- Na2SrCaAs2 (P4/nmm): r²SCAN+rVV10 calculated density 3.49 g/cm3, formation energy ΔEcp relative to the most competing phases 29 meV per atom, cohesive energy (E_coh) 3.12 eV atom⁻¹
- orthorhombic TiNiPt2 (Cmcm): r²SCAN calculated density 14.82 g/cm3, cohesive energy (E_coh) 5.99 eV atom⁻¹, density of states at the Fermi level 0.24 per eV per atom
- monoclinic In2ThI6 (P21/c): r²SCAN+rVV10 calculated density 5.33 g/cm3, formation energy ΔEcp relative to the most competing phases 0 meV per atom, cohesive energy (E_coh) 3.27 eV atom⁻¹
- monoclinic lithium hafnate (C2/c): r²SCAN calculated density 6.69 g/cm3, formation energy ΔEcp relative to the most competing phases -23 meV per atom, cohesive energy (E_coh) 6.01 eV atom⁻¹; vs experiment: Li2HfO3 (Cc): density 6.54 g/cm³ (directly measured, not X-ray density)
- orthorhombic Rh3Ga2Ge5 (Fmm2): r²SCAN calculated density 8.26 g/cm3, formation energy ΔEcp relative to the most competing phases 3 meV per atom, cohesive energy (E_coh) 4.54 eV atom⁻¹, density of states at the Fermi level 0.23 per eV per atom
- Li2PtGa (F-43m): GGA-PBE calculated density 8.28 g/cm3, formation energy ΔEcp relative to the most competing phases -124 meV per atom, cohesive energy (E_coh) 3.50 eV atom⁻¹, density of states at the Fermi level 0.35 per eV per atom
- NiAs-type BaO (P63/mmc): r²SCAN calculated density 6.20 g/cm3, formation energy ΔEcp relative to the most competing phases 15 meV per atom, cohesive energy (E_coh) 5.18 eV atom⁻¹; vs experiment: BaO (Fm-3m): cohesive energy 233.3 kcal/mol (experimental atomization energy per formula unit); BaO (cubic, Fm-3m): density 5.992 g/cm³ (single crystal, 298 K)
- orthorhombic Ir4Cd2B3 (Imm2): r²SCAN+rVV10 calculated density 14.56 g/cm3, formation energy ΔEcp relative to the most competing phases 21 meV per atom, cohesive energy (E_coh) 5.99 eV atom⁻¹, density of states at the Fermi level 0.25 per eV per atom
- hexagonal CuNbS2 (P63mc): r²SCAN calculated density 5.60 g/cm3, formation energy ΔEcp relative to the most competing phases 29 meV per atom, cohesive energy (E_coh) 5.03 eV atom⁻¹, density of states at the Fermi level 0.03 per eV per atom
- tetragonal Ba2LuCu3O6 (P4/mmm): r²SCAN calculated density 7.01 g/cm3, formation energy ΔEcp relative to the most competing phases 1 meV per atom, cohesive energy (E_coh) 5.21 eV atom⁻¹
- tetragonal strontium chromate (I41/amd): r²SCAN+rVV10 calculated density 3.71 g/cm3, formation energy ΔEcp relative to the most competing phases 18 meV per atom, cohesive energy (E_coh) 5.42 eV atom⁻¹; vs experiment: SrCrO4 (monoclinic, P21/c): density 3.895 g/cm³ (288 K)
- rhombohedral UPt3 (R-3m): r²SCAN calculated density 19.13 g/cm3, formation energy ΔEcp relative to the most competing phases -72 meV per atom, cohesive energy (E_coh) 6.51 eV atom⁻¹, density of states at the Fermi level 0.95 per eV per atom; vs experiment: UPt3 (hexagonal, P63/mmc): density 19.4 g/cm³
- hexagonal W2CS2 (P63/mmc): r²SCAN calculated density 9.64 g/cm3, formation energy ΔEcp relative to the most competing phases 59 meV per atom, cohesive energy (E_coh) 6.45 eV atom⁻¹, density of states at the Fermi level 0.10 per eV per atom
- ZrTe2 (P63mc): r²SCAN+D4 calculated density 5.96 g/cm3, formation energy ΔEcp relative to the most competing phases 7 meV per atom, density of states at the Fermi level 0.19 per eV per atom; vs experiment: ZrTe2 (P-3m1): density 6.38 g/cm³
- monoclinic manganese(III) oxychloride (P21/m): r²SCAN+rVV10 calculated density 3.59 g/cm3, formation energy ΔEcp relative to the most competing phases 55 meV per atom, cohesive energy (E_coh) 4.36 eV atom⁻¹
- monoclinic KBICl3 (Cm): r²SCAN+rVV10 calculated density 2.71 g/cm3, formation energy ΔEcp relative to the most competing phases 20 meV per atom, cohesive energy (E_coh) 3.44 eV atom⁻¹
- tetragonal LaPd2Ge2 (I4/mmm): r²SCAN calculated density 8.46 g/cm3, formation energy ΔEcp relative to the most competing phases -27 meV per atom, cohesive energy (E_coh) 4.86 eV atom⁻¹, density of states at the Fermi level 0.51 per eV per atom
- trigonal ScTi10As12 (P3m1): r²SCAN calculated density 5.70 g/cm3, formation energy ΔEcp relative to the most competing phases 40 meV per atom, cohesive energy (E_coh) 4.73 eV atom⁻¹, density of states at the Fermi level 0.60 per eV per atom
- orthorhombic RbKNb2N4 (Pbca): r²SCAN calculated density 4.08 g/cm3, formation energy ΔEcp relative to the most competing phases -2 meV per atom, cohesive energy (E_coh) 5.21 eV atom⁻¹
- trigonal BaTh2N3 (P-3m1): GGA-PBE calculated density 9.28 g/cm3, formation energy ΔEcp relative to the most competing phases 0 meV per atom, cohesive energy (E_coh) 6.37 eV atom⁻¹, density of states at the Fermi level 0.27 per eV per atom
- NaCl-type radium selenide: r²SCAN+rVV10 calculated density 6.43 g/cm3, cohesive energy (E_coh) 4.44 eV atom⁻¹; vs experiment: density 6.43 g/cm³
- Pt2ZnAl (Fm-3m): r²SCAN calculated density 14.05 g/cm3, formation energy ΔEcp relative to the most competing phases 68 meV per atom, cohesive energy (E_coh) 4.91 eV atom⁻¹, density of states at the Fermi level 0.38 per eV per atom
- orthorhombic RhCu6Au (Cmcm): r²SCAN calculated density 11.25 g/cm3, formation energy ΔEcp relative to the most competing phases 10 meV per atom, cohesive energy (E_coh) 4.04 eV atom⁻¹, density of states at the Fermi level 0.32 per eV per atom
- PbICl (P-3m1): r²SCAN+rVV10 calculated density 5.67 g/cm3, formation energy ΔEcp relative to the most competing phases 57 meV per atom, cohesive energy (E_coh) 3.00 eV atom⁻¹
- PrRu2P2 (I4/mmm): DFT-LDA calculated density 8.45 g/cm3, density of states at the Fermi level 0.44 per eV per atom
- cubic calcium fluoride (Fm-3m): r²SCAN+rVV10 calculated density 3.26 g/cm3, formation energy ΔEcp relative to the most competing phases -1385 meV per atom, cohesive energy (E_coh) 5.62 eV atom⁻¹; vs experiment: density 3.18 g/cm³ (natural), cohesive energy 370.6 kcal/mol, or 5.357 eV per atom (experimental atomization energy per formula unit)
- tetragonal AgZn2AlSe4 (I-42m): r²SCAN+rVV10 calculated density 5.17 g/cm3, formation energy ΔEcp relative to the most competing phases 10 meV per atom, cohesive energy (E_coh) 3.40 eV atom⁻¹
- Na3VO4 (Fmm2), no spin: r²SCAN+U calculated density 2.93 g/cm3; vs experiment: Na3VO4 (cubic): density 2.722 g/cm³
- tetragonal SmTcIrP2 (P4/nmm): DFT-LDA calculated density 10.47 g/cm3, density of states at the Fermi level 0.53 per eV per atom
- tetragonal LaCuSb2 (P4/nmm): r²SCAN calculated density 7.36 g/cm3, cohesive energy (E_coh) 4.05 eV atom⁻¹, density of states at the Fermi level 0.32 per eV per atom
- monoclinic Rb2NaVO4 (P21/m): r²SCAN calculated density 3.65 g/cm3, formation energy ΔEcp relative to the most competing phases -26 meV per atom, cohesive energy (E_coh) 4.70 eV atom⁻¹
- monoclinic Ba5Cd4Zn6O15 (C2/m): r²SCAN calculated density 6.81 g/cm3, formation energy ΔEcp relative to the most competing phases 47 meV per atom, cohesive energy (E_coh) 4.10 eV atom⁻¹